Simulation summary

As vacancy with added H near the Al$_{2}$O$_{3}$/Ga-terminated GaAs(001) interface, 1.7 Å deep in GaAs, from interface 1 at its cation-terminated top (001) face bordering Al$_{2}$O$_{3}$
functional: HISS
remark: one site in one model; shallow levels aren't counted; the passivant doesn't stay bonded at the defect; includes a wider rearrangement of the stack; its depth differs with its charge
equilibrium trap charge state with the Fermi level at E$_{v}$ of GaAs: 2 e
favored charge state under n-type-limit conditions, E$_{F}$ = E$_{C}$ of GaAs: 0.00 e